First-principles data

α-cristobalite SiO2(101) slab terminated by 4.9 single Si–OH groups per nm² of surface, etch step (*CH2)(*O)2SiF + CH3F(g) → (*CH2)(*O)SiF2 + *OCH3 (CH3F breaking the Si-O back bond; CH2 in place of one of the site's O neighbours), supercell cross-section 1.63 nm² / HSE06-D3(BJ)//r²SCAN+rVV10 with a ωB97M-V cluster correction (remark: not checked against measurements) / adsorption energy before reaction (negative if bound) -0.40 eV / reaction energy (from the separated reactants to the product) 0.88 eV
Zn-Sn co-doped wurtzite AlN with 4.17% Zn and 4.17% Sn on the cation sites, 0 GPa, one Al44Zn2Sn2N48 quasirandom supercell, spatially uniform +P to −P switching through P6_3/mmc / r2SCAN meta-GGA (remark: the same calculation in r2SCAN+rVV10 missed its lab check; real films switch at far lower fields) / intrinsic coercive field from the path's steepest slope (forward) 32.3 MV/cm / intrinsic coercive field from the path's steepest slope (backward) 32.6 MV/cm
splitting of adsorbed Al(C2H5)2Cp into adsorbed Al(C2H5)2 and adsorbed cyclopentadienyl on Al/Rh-terminated RhAl(110) / rev-vdW-DF2 (remark: this method missed its lab check; an adsorbate's ring lies on the surface, and has nearly left its metal) / activation barrier from the adsorbed reactant 0.66 eV
wurtzite GaN (P63mc), Au on Ga's site, charge -2, no free-carrier scattering, 1e20 defects/cm³ / r²SCAN + T-matrix and Boltzmann transport (remark: this method missed its lab check on dopants that give free carriers; the defect's scattering is probably a little low) / lattice thermal conductivity at 300 K (perpendicular to c) 70.6 W/(m K) / lattice thermal conductivity at 300 K (along c) 70.1 W/(m K)
amorphous In-Zn oxide (In:Zn = 2:1), In atom (with a share of the trapped electrons; neighbours O at 2.09, 2.16, 2.25 and 2.28 Å; nearest metal In at 2.84 Å; 1.96 Å from the defect) at an O vacancy (charge 0; the missing O was bonded to 4 In; nearest metals In at 1.4 Å, In at 2.0 Å, In at 2.4 Å, In at 2.8 Å and Zn at 3.7 Å) / r2SCAN meta-GGA (remark: not checked against measurements; a learned potential made the glass; with the core hole its sign may differ) / initial-state In 1s binding-energy shift (relative to its element's mean in the defect-free film) 0.34 eV / initial-state In 1s binding-energy shift (relative to the same atom without the defect) 0.34 eV
fluorinated m-ZrO2(-111) with 18.0 F/nm², reaction Zr(HCOO)4* → Zr vacancy + Zr(HCOO)4(g) at a top Zr atom (originally bonded to 6 F; already out on the surface, 6.4 Å from its lattice site), surface: rebuilt, cell area: 1.33 nm² / r²SCAN+rVV10 (remark: not checked against measurements; the last uptake includes an O atom's return to its site; the surface has many rebuilt forms, and lower ones may exist; the surface is metastable, as it has a lower form) / desorption energy of the etch product 4.15 eV
amorphous Si3N4 surface with 4.3 F/nm² and 4.3 NH/nm², etch step (*N)3SiF + CH3F(g) → (*N)2SiF2 + *N(CH3) (CH3F breaking the Si-N back bond), site: Si, initial bonds: F 1.58 Å, N 1.73 Å, N 1.77 Å, N 1.80 Å, bond broken: 1.80 Å, cell area: 1.16 nm² / r²SCAN+rVV10 (remark: its edge-sharing tetrahedra may be unusually reactive; one patch of a glass that a learned potential made; one site of one small amorphous model; the surface is metastable, as it has a lower form) / computed gap of the thin slab with its surface states (with the products adsorbed) 4.16 eV
protonolysis reaction Ga(C2H5)(NH2)2(g) + NH3(g) → Ga(NH2)3(g) + C2H6(g) / r²SCAN-D4//ωB97X-D3(BJ) / reaction enthalpy at 298 K -45.4 kJ/mol